Calculated properties

## Ru(0001) (clean surface), RuO4 adsorbed on a full inhibitor layer of trichloro(propyl)silane (bound by Si(nPr)Cl3 → SiC3H7Cl* + 2 Cl*; 1.3 per nm²), less one molecule per cell,, 1.57 nm² periodic slab model
transition-state theory on optB88-vdW//r2SCAN+rVV10 results
remark: not checked against measurements; with estimated vibrations
activation energy for molecular desorption from the Arrhenius equation at 250 °C: 4.22 eV
log10 of the molecular desorption rate constant in s⁻¹ at 150 °C: -32.6
log10 of the molecular desorption rate constant in s⁻¹ at 250 °C: -22.9
log10 of the molecular desorption rate constant in s⁻¹ at 350 °C: -16.4